DFT results

* Al1 As1 Ga1 N1 (R3m), uniaxially strained by +1% along [0001]: PBE lattice parameter a 3.540 Å, length of lattice vector c 18.43 Å, density 4.623 g cm⁻³, average nearest-neighbor distance 2.116 Å, minimum distance from Ga to its nearest neighbors 2.007 Å, distance from Ga to its farthest first-shell neighbor 2.007 Å
* Ge1 Mn1 S2 (C2/m), (001) plane strained biaxially by -1%: MACE-MPA-0 (machine-learned potential) strain energy Es 0.823 meV atom⁻¹, average in-plane stress (tensile positive) -0.701 GPa
* Al1 Ga1 N2 (P3m1): PET-MAD-S 1.6 (machine-learned potential) C44 102.5 GPa, Poisson's ratio (Hill) 0.248, empirically predicted hardness HV 17.84 GPa, isotropic aggregate VP 8.617 km s⁻¹, polycrystalline transverse sound velocity 4.988 km s⁻¹, ΘD (elastic) 743.3 K
* Si1 Sn1 (P-6m2): PET-MAD-S 1.6 (machine-learned potential) volume 27.0 Å³ per atom